DFT results

Q: What does HSE06 ΔSCF on r2SCAN+rVV10 geometries give for an F atom (in FXe; bonded to Xe) of reacted XeF2 (split into FXe (on O) and F (on Si)) on amorphous SiO2 with 4.1 OH groups/nm² (coverage 0.69 per nm²) (remark: not checked against measurements; one small patch, and a learned potential made the glass; the surface is metastable, as it has a lower form; other products may be lower; less sure, as electrons probably drifted into a level that the hole pulls down)?
A: The F 1s binding energy shift relative to F bonded to Xe in gas-phase XeF2 is -1.28 eV.

Q: What does PBEsol ΔSCF on r2SCAN+rVV10 geometries give for an F atom (bonded to Si of the surface) of reacted SiMe3F (split into C3H9Si (on Si) and F (on Si)) on clean (100) surface of silicon with p(2×2) ordering of buckled dimers (coverage 0.85 per nm²) (remark: not checked against measurements; other products may be lower)?
A: The core-level F 1s binding-energy shift (relative to F bonded to Si in gaseous SiMe3F) is -1.45 eV.

Task: estimate the PBEsol ΔSCF on r2SCAN geometries result for a defect pair of substitutional B and an interstitial F atom (B_Ge–F_i) in Ge (at the measured lattice, charge 0, atom: F with 1 B at 1.50 Å and 1 Ge at 1.97 Å, part of the defect) (remark: such values missed their lab check, which had only other elements; one k-point can split like atoms by about 0.3 eV).
Answer: F 1s binding energy minus that of interstitial fluorine in charge state -1 3.96 eV

Q: What does PBEsol ΔSCF on r2SCAN+rVV10 geometries give for an F atom (bonded to S; one of 5 alike) of intact adsorbed SF6 on clean monoclinic HfO2(-111) slab (coverage 0.76 per nm²) (remark: not checked against measurements; less sure, as electrons probably drifted into a level that the hole pulls down)?
A: The F 1s binding energy shift relative to F bonded to S in gas-phase SF6 is -0.47 eV.

Task: estimate the PBEsol ΔSCF on r2SCAN+rVV10 geometries result for an F atom (bonded to 3 Mo of the surface) of the adsorbed product of the step WF5* → WF4* + F* (earlier: WF6 dissociates at its bond to F) on bare (110)-oriented molybdenum surface (coverage 0.89 per nm²) (remark: not checked against measurements; the product may have lower forms).
Answer: F 1s binding energy shift relative to F bonded to W in gas-phase WF6 (work function of the adsorbate-free surface added) -3.87 eV

Task: estimate the PBEsol ΔSCF on r2SCAN+rVV10 geometries result for an F atom (bonded to Ti; accepting an H bond from N; one of 2 alike) of intact adsorbed TiF4 on β-Si3N4 (0001) facet functionalized with NH2 at 6.0/nm² and NH at 6.0/nm² (coverage 0.67 per nm²) (remark: not checked against measurements).
Answer: F 1s binding energy shift relative to F bonded to Ti in gas-phase TiF4 -3.62 eV

Q: What does PBEsol ΔSCF on r2SCAN geometries give for a defect pair of a Sn substitutional on Ga and an interstitial F atom (Sn_Ga–F_i) in InGaZnO4 (space group No. 10) (Ga and Zn ordered in rows, charge 0, atom: F with 1 Sn at 2.03 Å, 2 Zn at 2.04 Å and 6 O at 2.38 to 2.45 Å, part of the defect) (remark: such values missed their lab check, which had only other elements)?
A: The F 1s core-level binding energy shift relative to substitutional F on the O site in charge state +1 is -1.24 eV.

Task: estimate the PBEsol ΔSCF on r2SCAN+rVV10 geometries result for an F atom (bonded to Mo, and to Ti of the surface; one of 4 alike) of intact adsorbed MoF6 on clean TiN(100) surface (coverage 0.86 per nm²) (remark: not checked against measurements).
Answer: F 1s binding energy shift relative to F bonded to Mo in gas-phase MoF6 (work function of the adsorbate-free surface added) -5.69 eV

Task: estimate the PBEsol ΔSCF on r2SCAN+rVV10 geometries result for an F atom (bonded to Ti of the surface) of reacted octafluorocyclobutane (split into F (on Ti), C4F5 (on Ti) and 2 × F (on Si and Ti)) on bare C54-TiSi2(001) (coverage 0.64 per nm²) (remark: not checked against measurements; the thin slab distorts; the surface is metastable, as it has a lower form; other products may be lower).
Answer: F 1s binding energy shift relative to F bonded to C in gas-phase C4F8 (work function of the adsorbate-free surface added) -7.20 eV

Q: What does HSE06 ΔSCF on r2SCAN+rVV10 geometries give for an F atom (bonded to C, and to Mg of the surface; one of 2 alike) of intact adsorbed CF2 on clean MgO(100) surface (coverage 0.71 per nm²) (remark: not checked against measurements; at best metastable, as a reacted form is lower)?
A: The F 1s binding energy shift relative to F bonded to C in gas-phase CF2 is -4.99 eV.

Task: estimate the r2SCAN ΔSCF result for a defect pair of a Ca vacancy and an interstitial H atom (V_Ca–H_i) in cubic CaF2 (charge -1, atom: F with 1 H at 1.11 Å, 1 F at 2.26 Å and 3 Ca at 2.48 to 2.53 Å, 1.1 Å from the defect) (remark: such values missed their lab check, which had only other elements).
Answer: F 1s core-level shift relative to the perfect crystal 1.19 eV, initial-state term of ΔE_B(F 1s) (defective minus perfect crystal) 0.88 eV and core-hole screening component of the fluorine 1s XPS chemical shift vs. the defect-free crystal 0.31 eV

Q: What does HSE06 ΔSCF on r2SCAN+rVV10 geometries give for an F atom (in C4F4; bonded to C; F-C 1.30 Å) of reacted hexafluorobutadiene (split into C4F4 (on O and Zr) and 2 × F (on Zr)) on clean monoclinic ZrO2(-111) slab (coverage 0.75 per nm²) (remark: not checked against measurements; other products may be lower)?
A: The F 1s XPS chemical shift with respect to the F atom of gas-phase C4F6 that is bound to C and lies 1.31 Å from its non-hydrogen neighbour is -1.42 eV.

Task: estimate the PBEsol ΔSCF on r2SCAN+rVV10 geometries result for an F atom (bonded to Ta of the surface; F-surface Ta 1.91 Å; one of 3 alike) of reacted hexafluorobutadiene (split into C4F2 (on N and Ta) and 4 × F (on Ta)) on bare, distorted (100) surface of cubic TaN (coverage 0.65 per nm²) (remark: not checked against measurements; the thin slab distorts; the surface is metastable, as it has a lower form; the slab is probably too thin, so it may be 0.4 eV off; other products may be lower).
Answer: core-level shift (CLS) of F 1s, after addition of the surface's pre-adsorption work function, with respect to F bonded to C and 1.31 Å from its heavy neighbour in the free C4F6 molecule -7.10 eV

Task: estimate the PBEsol ΔSCF on r2SCAN+rVV10 geometries result for an F atom (bonded to 3 W of the surface; one of 2 alike) of reacted SF6 (split into FS (on W) and 5 × F (on W)) on bare (110)-oriented tungsten surface (coverage 0.88 per nm²) (remark: not checked against measurements; other products may be lower).
Answer: F 1s binding energy shift relative to F bonded to S in gas-phase SF6 (work function of the adsorbate-free surface added) -5.15 eV

Task: estimate the PBEsol ΔSCF on r2SCAN+rVV10 geometries result for an F atom (bonded to Ir of the surface) of intact adsorbed ClF3 on Ir(111), with a quarter layer of O in fcc hollows (2×2) (coverage 0.98 per nm²) (remark: not checked against measurements; partly dissociated, with a bond stretched by over 18%; at best metastable, as a reacted form is lower).
Answer: core-level shift (CLS) of F 1s, after addition of the surface's pre-adsorption work function, with respect to F bonded to Cl and 1.71 Å from its heavy neighbour in the free ClF3 molecule -3.93 eV

Q: What does HSE06 ΔSCF on r2SCAN+rVV10 geometries give for an F atom (in F5Mo; bonded to Mo; one of 3 alike) of reacted MoF6 (split into F5MoO (with O from the slab, on Ti) and F (on Ti)) on hydroxylated anatase TiO2 (001) facet with 4.7 singly coordinated OH groups per nm² (coverage 0.78 per nm²) (remark: not checked against measurements; the real surface's full reconstruction is left out; other products may be lower; less sure, as electrons probably drifted into a level that the hole pulls down)?
A: The F 1s binding energy shift relative to F bonded to Mo in gas-phase MoF6 is -1.64 eV.

Q: What does PBEsol ΔSCF on r2SCAN+rVV10 geometries give for an F atom (bonded to Al of the surface) of reacted SiF4 (split into F3Si (on Al and N) and F (on Al)) on clean AlN(10-10) surface (coverage 1.08 per nm²) (remark: not checked against measurements; other products may be lower)?
A: The F 1s binding energy shift relative to F bonded to Si in gas-phase SiF4 is -4.54 eV.

Task: estimate the PBEsol ΔSCF on r2SCAN+rVV10 geometries result for an F atom (bonded to Si of the surface; one of 3 alike) of reacted ClF3 (split into Cl (on Si) and 3 × F (on Si)) on bare NiSi(010), in the setting Pnma, whose b is the shortest axis (coverage 0.89 per nm²) (remark: not checked against measurements; the thin slab distorts; the surface is metastable, as it has a lower form; other products may be lower).
Answer: F 1s binding energy shift relative to the average over inequivalent F atoms bonded to Cl in gas-phase ClF3, with the adsorbate-free surface's work function added -3.59 eV

Q: What does r2SCAN ΔSCF on r2SCAN+rVV10 geometries give for an F atom (bonded to Ta; F-Ta 1.88 Å) of intact adsorbed TaF5 on bare (0001)-oriented ruthenium surface (coverage 0.99 per nm²) (remark: not checked against measurements; a charge-transfer final state, so the main line may lie higher)?
A: The core-level shift (CLS) of F 1s, after addition of the surface's pre-adsorption work function, with respect to F bonded to Ta and 1.84 Å from its heavy neighbour in the free TaF5 molecule is -4.40 eV and the final-state (screening) part of the F 1s shift (relative to F bonded to Ta in gaseous TaF5, 1.84 Å from its heavy neighbour, after adding the adsorbate-free surface's work function) is -2.61 eV.

Q: What does RPBE ΔSCF on r2SCAN+rVV10 geometries give for an F atom (bonded to 3 Cu of the surface; one of 2 alike) of reacted XeF2 (split into Xe (with no bond to the surface) and 2 × F (on Cu)) on bare (111)-oriented copper surface (coverage 1.14 per nm²) (remark: not checked against measurements; other products may be lower)?
A: The F 1s binding energy shift relative to F bonded to Xe in gas-phase XeF2 (work function of the adsorbate-free surface added) is -3.59 eV.

Q: What does HSE06 ΔSCF on r2SCAN+rVV10 geometries give for an F atom (bonded to C, and to Al of the surface; one of 2 alike) of intact adsorbed hexafluoroacetylacetone (enol) on clean α-Al2O3(0001) (coverage 0.73 per nm²) (remark: not checked against measurements; at best metastable, as a reacted form is lower; a bond of the surface opens)?
A: The F 1s XPS chemical shift from F in the 1.35 Å F–C bond of gas-phase hexafluoroacetylacetone (Hhfac) is -0.72 eV.

Q: What does r2SCAN ΔSCF give for a defect pair of an interstitial F atom and an interstitial H atom (F_i–H_i) in zinc-blende SiGe (an ordered alloy, charge 0, atom: F with 1 Si at 1.71 Å, part of the defect) (remark: such values missed their lab check, which had only other elements; one k-point can split like atoms by about 0.3 eV)?
A: The F 1s binding energy minus that of interstitial fluorine in charge state -1 is 1.38 eV, the F 1s BE shift due to initial-state effects, relative to the F_i defect at q = -1 is 1.09 eV and the final-state contribution to the F 1s core-level shift relative to interstitial F in charge state -1 is 0.29 eV.

Q: What does PBEsol ΔSCF on r2SCAN+rVV10 geometries give for an F atom (in CHF2; bonded to C; one of 2 alike) of reacted CF2 (turned into CHF2 (with H from the slab, on Si)) on 4H-SiC(0001):H (one H on every first-layer Si) (coverage 1.02 per nm²) (remark: not checked against measurements; other products may be lower)?
A: The F 1s binding energy shift relative to F bonded to C in gas-phase CF2 is -3.94 eV.

Q: What does r2SCAN ΔSCF on r2SCAN+rVV10 geometries give for an F atom (bonded to Mo; F-Mo 1.87 Å) of intact adsorbed MoF6 on bare (111)-oriented rhodium surface (coverage 1.01 per nm²) (remark: not checked against measurements; a charge-transfer final state, so the main line may lie higher)?
A: The F 1s binding energy shift relative to F bonded to Mo in gas-phase MoF6 (work function of the adsorbate-free surface added) is -5.20 eV and the screening term in ΔE_B(F 1s) relative to Mo-bound F in MoF6(g), with the adsorbate-free work function φ added to the Fermi-referenced E_B is -2.77 eV.